Calculated properties

With LDA, we obtain for Ti2Ta2SeS in Imma (remark: doubtful: it includes the strain energy of another functional's geometry) a mixing enthalpy with respect to P4/nmm TiTaSe and P4/nmm TiTaS of 5.898 meV per atom.

Calculations on ordered TiTaSe₀.₇₅S₀.₂₅ in I4mm, no. 107 with LDA (remark: doubtful: it includes the strain energy of another functional's geometry) yield a mixing enthalpy with respect to P4/nmm TiTaSe and P4/nmm TiTaS of 3.382 meV per atom.